## Li4Hg (#87)
r2SCAN results
volume: 17.7 Å^3/atom

## VWIr3 (P-1)
r2SCAN results
absorptive part of the interband relative permittivity at 0.5 eV: 129
absorptive part of the interband relative permittivity at 0.75 eV: 80
absorptive part of the interband relative permittivity at 1 eV: 59
absorptive part of the interband relative permittivity at 1.25 eV: 47
absorptive part of the interband relative permittivity at 1.5 eV: 42
absorptive part of the interband relative permittivity at 2 eV: 38

## K2SnS3 (#2)
r²SCAN+rVV10 results
elastic tensor component C11: 35.0 GPa
elastic tensor component C12: 9.2 GPa
elastic tensor component C13: 9.1 GPa
elastic tensor component C22: 41.8 GPa
elastic tensor component C23: 17.7 GPa
elastic tensor component C33: 33.0 GPa

## VRhB3 (Cmcm)
r2SCAN results
DOS(E_F): 0.30 per eV per atom

## PdPtGe (P-62m)
r2SCAN results
volume: 15.3 Å^3/atom

## K4NaZn3F12 (#229)
r2SCAN results
EFG asymmetry parameter η at the Zn site: 0.00
unsigned quadrupole coupling constant (QCC) of Zn: 7.20 MHz
max. NQR freq. (Zn): 2.16 MHz

## ZrAuGe (Pnma)
r2SCAN results
absorptive part of the interband relative permittivity at 3 eV: 17
absorptive part of the interband relative permittivity at 5 eV: 10

## BiInO3 (#148)
r²SCAN shifted to the HSE06 gap results
n(E ⊥ c) at 589 nm: 2.43
refractive index n in the crystallographic c direction at λ = 589 nm: 2.41

## Mg2Ag6In (#136)
r2SCAN results
absorptive part of the interband relative permittivity at 3 eV: 6.3
absorptive part of the interband relative permittivity at 5 eV: 3.0

## Rb2Co2PdS4 (#12)
r2SCAN results
total magnetic moment per atom: 0.00 μB per atom

## BeN6O14 (#43)
r²SCAN+rVV10 results
CBM effective mass: 34.00 mₑ

## BaIn2Sn3 (C2/m)
r2SCAN results
plasma frequency ω_p: 3.88 eV
√⟨v_F²⟩: 6.42 ×10⁵ m/s
ρ_0λ product: 22.3 ×10⁻¹⁶ Ω m²
ω_p,min: 3.34 eV
ω_p,max: 4.19 eV
ρλ along the most favorable axis: 20.2 ×10⁻¹⁶ Ω m²

## MgPd3In2 (#164)
r2SCAN results
n(Pd 4d) per atom summed over filled states: 9.5
mean energy of the filled palladium 4d states measured from the Fermi level: -3.25 eV
n(In 5s) per atom summed over filled states: 1.1
mean energy of the filled indium 5s states measured from the Fermi level: -6.54 eV
n(In 5p) per atom summed over filled states: 2.3
mean energy of the filled indium 5p states measured from the Fermi level: -3.50 eV

## Sr3CoNbO7 (#8)
r²SCAN+U results
unsigned quadrupole coupling constant (QCC) of Nb: 50.0 MHz
max. NQR freq. (Nb): 8.02 MHz

## Sr3MgH8 (#186)
r²SCAN with spin–orbit coupling results
valence-band spin-splitting energy: 0.00 meV
spin-splitting energy ΔE (CB): 0.00 meV

## SrCu9Sn4 (I4/mcm)
r2SCAN results
elastic tensor component C11: 166 GPa
elastic tensor component C12: 89.9 GPa
elastic tensor component C13: 56.6 GPa
elastic tensor component C33: 188 GPa
elastic tensor component C44: 53.9 GPa
elastic tensor component C66: 61.3 GPa